First-principles data

monoclinic ordered Zn0.5Hg0.5Se0.125S0.125Te0.75 (space group No. 8) / PBEsol / formation energy referenced to the P3m1 phases of Zn2Hg2SeTe3 and Zn2Hg2STe3 -0.379 meV/atom